Simulation summary

[HSE06] Ca4BiI5 (C2/m), temperature: 300: lattice thermal conductivity along c at 300 K by the Boltzmann equation in HSE06 = 0.46 W/(m K)
[HSE06+D3] CaSe3O8 (C2/c), temperature: 300: lattice thermal conductivity along c at 300 K by the Boltzmann equation in HSE06 = 5.55 W/(m K)